Calculated properties

Formula, Case, Method, Remark, Result
TiN(111) capped by a complete NH layer at the positions of the next N layer, "band of the bend of NH bonded to three Ti (9 modes per cell) at the reacting site after the step N-H* + MoO2Cl2 → N-MoO2Cl* + HCl, 0.9 nm² cell", rev-vdW-DF2, not checked against measurements; an idealized termination; the product may have lower forms, "infrared intensity (per cell, field normal to the surface) 11 km/mol"
α-cristobalite SiO2(101) surface with 4.9 single silanol groups per nm², "band of the rock of CH3 bonded to C (mixed with the twist of CH2 bonded to C and Mo; the higher in wavenumber of 2 such; one mode per cell) at the reacting site after the step O-MoCl4* + BEt3 → O-MoEtCl3* + BEt2Cl (earlier: MoCl5 binds at O-H and loses Cl as HCl), 1.6 nm² cell", r²SCAN+rVV10, not checked against measurements; the product may have lower forms, "infrared intensity (per cell, field normal to the surface) 0.0 km/mol"
Cu(111) (clean), "band of the bend of CH bonded to two C (mixed with the skeletal bend at C bonded to two C and N; the 8th highest in wavenumber of 8 such; one mode per cell) at the reacting site after the step aniline → NHPh* + H* (aniline dissociates at a bond to H), 0.9 nm² cell", r²SCAN+rVV10, not checked against measurements; the product may have lower forms, "infrared intensity (per cell, field normal to the surface) 37 km/mol"
β-Si3N4(0001) with NH2 and NH coverages of 6.0 and 6.0 nm⁻², "band of the bend of CH bonded to two C and Hf (the 4th highest in wavenumber of 5 such; 2 modes per cell) at the reacting site after the step N-H* + HfCp(NMe2)3 → N-Hf(C5H5)(NMe2)2* + HNMe2, 1.5 nm² cell", DFT (PBEsol), "not checked against measurements; the product may have lower forms; rough, from few k-points", "infrared intensity (per cell, summed over both in-plane directions) 6.7 km/mol"
"hydroxylated α-Al2O3(0001), with 15.3 bridging OH per nm²", "band of the antisymmetric Hf-O stretch of OH bonded to Hf (the lower in wavenumber of 2 such; one mode per cell) at the reacting site before the step O-H* + O-Hf(OH)3* → (O)2Hf(OH)2* + H2O (earlier: HfCl4 binds at O-H and loses Cl as HCl, then H2O replaces the grafted group's Cl with OH, releasing HCl (three times)), 1.4 nm² cell", DFT (PBEsol), "not checked against measurements; less sure, as it couples to atoms that were held", "infrared intensity (per cell, field normal to the surface) 7.8 km/mol"
clean 2×1-reconstructed Si(001) surface, "band of the symmetric Si-C stretch of C bonded to four Si (mixed with the motion of the slab's own bonds; skeletal bend at C bonded to four Si; one mode per cell) at the reacting site after the step SiH2Cl2(g) → SiHCl2* + H* (at the two atoms of one dimer (bare Si and bare C)), 2.4 nm² cell", DFT (PBEsol), "not checked against measurements; the product may have lower forms; rough, from few k-points", "infrared intensity (per cell, summed over both in-plane directions) 460 km/mol"
amorphous InGaZnO4 with 6.9 OH per nm², "band of the torsion of OH bonded to Ga (one mode per cell) at the reacting site before the step O-H* + SiH3(NiPr2) → O-SiH3* + HNiPr2, 1.2 nm² cell", DFT (PBEsol), "not checked against measurements; one small patch, and a learned potential made the glass", "infrared intensity (per cell, field normal to the surface) 15 km/mol"
bare Al(111), "band of the symmetric Al-O stretch of O bonded to three Al (mixed with the motion of the slab's own bonds; one mode per cell) at the reacting site after the step MoO2Cl2 → MoOCl2* + O*, 1.1 nm² cell", rev-vdW-DF2, not checked against measurements; the product may have lower forms, "infrared intensity (per cell, field normal to the surface) 1.8 km/mol"
bare Mo(110), "band of the in-plane vibration of H bonded to three Mo (the highest in wavenumber of 3 such; one mode per cell) at the reacting site after the step SiH3* → SiH2* + H* (earlier: SiH4 dissociates at its bond to H), 1.1 nm² cell", r²SCAN+rVV10, not checked against measurements; the product may have lower forms, "infrared intensity (per cell, field normal to the surface) 0.1 km/mol"
amorphous HfO2 surface with 6.7 OH groups per nm², "band of the Hf-Cl stretch of Cl bonded to Hf (mixed with the antisymmetric Hf-O stretch of OH bonded to two Hf; the higher in wavenumber of 2 such; one mode per cell) at the reacting site after the step O-HfCl3* + H2O → O-HfCl2(OH)* + HCl (earlier: HfCl4 binds at O-H and loses Cl as HCl), 1.2 nm² cell", DFT (PBEsol), "not checked against measurements; one small patch, and a learned potential made the glass; the product may have lower forms; less sure, as it couples to atoms that were held", "infrared intensity (per cell, field normal to the surface) 29 km/mol"
Ru(0001) (clean), "band of the rock of CH3 bonded to In (the higher in wavenumber of 2 such; one mode per cell) at the reacting site after the step InMe3 → InMe2* + Me*, 1.0 nm² cell", DFT (PBEsol), not checked against measurements; the product may have lower forms, "infrared intensity (per cell, field normal to the surface) 22 km/mol"
"(NH2 + H)/AlN(10-10) at full coverage (one NH2 atop each surface Al, one H atop each surface N)", "band of the wag of NH2 bonded to Hf (mixed with the rock of NH2 bonded to Hf; one mode per cell) at the reacting site before the step N-H* + N-Hf(NH2)3* → (N)2Hf(NH2)2* + NH3 (earlier: HfCl4 binds at N-H and loses Cl as HCl, then NH3 replaces the grafted group's Cl with NH2, releasing HCl (three times)), 0.9 nm² cell", DFT (PBEsol), "not checked against measurements; another conformer than in r2SCAN+rVV10; less sure, as it couples to atoms that were held; rough, from few k-points", "infrared intensity (per cell, summed over both in-plane directions) 47 km/mol"
Ir(111) (clean), "band of the in-plane vibration of H bonded to three Ir (the higher in wavenumber of 2 such; one mode per cell) at the reacting site after the step SiHMe3 → SiMe3* + H*, 1.0 nm² cell", r²SCAN+rVV10, not checked against measurements; the product may have lower forms, "infrared intensity (per cell, field normal to the surface) 0.0 km/mol"
hydroxyl-terminated hexagonal La2O3(0001) with a surface OH density of 10.0 nm⁻², "band of the bend of OH bonded to three La (mixed with the bend of OH bonded to two La; the 3rd highest in wavenumber of 3 such; 5 modes per cell) at the reacting site before the step O-H* + MoO2Cl2 → O-MoO2Cl* + HCl, 1.2 nm² cell", r²SCAN+rVV10, "not checked against measurements; one of several forms of this termination; less sure, as it couples to atoms that were held", "infrared intensity (per cell, field normal to the surface) 21 km/mol"
"zinc-blende ZnS(110) with 1 ML of H2S (one per surface Zn), one-third dissociated into SH and H", "band of the S-H stretch of weakly hydrogen-bonded SH2 bonded to Zn (the higher in wavenumber of 2 such; one mode per cell) at the reacting site after the step S-H* + MoO2Cl2 → S-MoO2Cl* + HCl, 1.2 nm² cell", rev-vdW-DF2, not checked against measurements; the product may have lower forms, "infrared intensity (per cell, field normal to the surface) 3.4 km/mol"
clean (100) face of germanium with p(2×2)-ordered buckled dimers, "band of the antisymmetric deformation of CH3 bonded to C (mixed with the antisymmetric deformation of CH3 bonded to N; scissor of CH2 bonded to C and N; 9 modes per cell) at the reacting site after the step Hf(NEtMe)4 → Hf(NEtMe)3* + NEtMe*, 1.3 nm² cell", rev-vdW-DF2, not checked against measurements; the product may have lower forms, "infrared intensity (per cell, field normal to the surface) 11 km/mol"